Computed values

Calculations on melt-quenched amorphous As27Te73 with r2SCAN with HSE06's shift (remark: a learned potential made the glass) yield a refractive index at 1550 nm of 4.617. With r2SCAN with HSE06's shift, we obtain for amorphous Sb19Sn11Te64S6 (remark: a learned potential made the glass) a refractive index at 1550 nm of 4.964. With r2SCAN with HSE06's shift, we obtain for melt-quenched amorphous Sb52Sn12Te36 (remark: a learned potential made the glass) a refractive index at 1550 nm of 6.205. With r2SCAN with HSE06's shift, we obtain for amorphous Sb25In10Te49Se16 (remark: a learned potential made the glass) a refractive index at 1550 nm of 4.402. With r2SCAN with HSE06's shift, we obtain for melt-quenched amorphous As40In9Se51 (remark: a learned potential made the glass) a refractive index at 1550 nm of 3.026. With r2SCAN with HSE06's shift, we obtain for melt-quenched amorphous Si22Ge19Te59 (remark: a learned potential made the glass) a refractive index at 1550 nm of 3.595. Calculations on melt-quenched amorphous Sb25Ge15Te31Se29 with r2SCAN with HSE06's shift (remark: a learned potential made the glass) yield a refractive index at 1550 nm of 4.013. Calculations on melt-quenched amorphous As24Se39Te37 with r2SCAN with HSE06's shift (remark: a learned potential made the glass) yield a refractive index at 1550 nm of 3.510. With r2SCAN with HSE06's shift, we obtain for amorphous Ge30S28Te26Se16 (remark: a learned potential made the glass) a refractive index at 1550 nm of 2.752. With r2SCAN with HSE06's shift, we obtain for amorphous Si17Te56Se27 (remark: a learned potential made the glass) a refractive index at 1550 nm of 3.412. With r2SCAN with HSE06's shift, we obtain for amorphous Ge23Sb22Se55 (remark: a learned potential made the glass) a refractive index at 1550 nm of 3.338. Calculations on melt-quenched amorphous Sb58Te42 with r2SCAN with HSE06's shift (remark: a learned potential made the glass) yield a refractive index at 1550 nm of 5.637.